First-principles data

| Formula | System | Theory | Remark | Result |
|---|---|---|---|---|
| regular near-interface Ge-Ge bond in GeO2/Ge(001) after H addition (model 2) | 0.0 Å into the Ge from interface 1 | DFT-HSE06 | one site in one model; this method missed its lab check | a_iso (73Ge, atom with the most spin, q = 0) -295.0 MHz |
| a Ge vacancy near the interface of Al2O3 on Ge(001) | 4.7 Å into the Ge from interface 1, the upper (001) face of Ge against Al2O3, at a site bonded to 4 Ge | DFT-HSE06 | one site in one model; this method missed its lab check | a_iso (73Ge, atom with the most spin, q = +1) -147.4 MHz |
| O vacancy with added 2 F near the interface of SiO2 on Si0.5Ge0.5(001) strained to Si | 0.3 Å into the Si0.5Ge0.5 from interface 1 | DFT-HSE06 | one site in one model; this method missed its lab check | a_iso (73Ge, atom with the most spin, q = +1) -114.6 MHz |
| interstitial H near the interface of SiO2 on relaxed Si0.25Ge0.75(001) | 1.2 Å into the amorphous SiO2 from interface 2, bonded to 1 Ge at charge +1, bonded to 1 Si at charge -1 | DFT-HSE06 | one site in one model; its rebonding leaves an atom further out short of a bond; this method missed its lab check | a_iso (73Ge, atom with the most spin, q = 0) -117.2 MHz |